Computed values

formula & symmetry & theory & result \\
\hline
TiVC & I-42d & WC & density of states within about 0.4 eV of the Fermi energy 0.579 states/eV per atom \\
BaScAu & P4/nmm & PET-OMAD-S (machine-learned potential) & minimum optical phonon frequency ω_min at the Γ point (imaginary modes negative) 46.61 1/cm \\